Computed values

Calculations on Mg3VCo4 (space group R-3m) with SevenNet-0 (machine-learned potential) yield a lowest optical phonon at the zone centre (negative if imaginary) of 106.7 cm⁻¹.
With B1WC, we obtain for matlockite-type BiBrO a computed band gap of 3.21 eV. In experiments on it, the band gap is 2.75 eV (indirect).
With r2SCAN, we obtain for In3O7V (space group R3m) a computed smallest direct gap of 3.273 eV.
Calculations on Al6MnPb2 (space group P-62m) with WC yield a magnetic moment of 0.06 μB/atom.
Calculations on CoPt5Zn4 (space group P4/mmm) with PBEsol yield a bulk modulus of 212 GPa.
Calculations on Ag2Cr2Se6Ti (space group P-31m) with PBEsol yield a volume of 20.0 Å³/atom.
With HSE06, we obtain for Cu2Ni3Pt (space group P-3m1) a density of states within about 0.4 eV of the Fermi level of 0.235 states/eV per atom, a spin polarisation near the Fermi level of -9.29 % and a largest spin moment on one atom of 1.010 μB.
With GFN1-xTB (tight binding), we obtain for Ga5Al3As8 (space group Cm) (at 4 GPa) a volume of 21.8 Å³/atom.
Calculations on PdSSi (space group Pca21) with PBEsol (remark: without LO-TO splitting) yield a highest zone-center phonon of 437 cm-1.
With r2SCAN+rVV10, we obtain for Ni2SbZr (space group P63/mmc) a formation energy of -0.61 eV/atom.
Calculations on AgLa2Pd2 (space group Cmmm) ((001) biaxial strain, ε = -3%) with r2SCAN yield a lattice constant a of 4.080 Å, a lattice constant b of 14.52 Å, a lattice constant c of 4.016 Å, a density of 8.352 g/cm³, a mean distance to the nearest neighbour of 2.829 Å and a shortest distance from La to its first shell of neighbours of 2.984 Å.
With LDA, we obtain for F6NbSr (space group Fm-3m) ([110] axis strained uniaxially by -2.4%) a volume of 20.0 Å³/atom.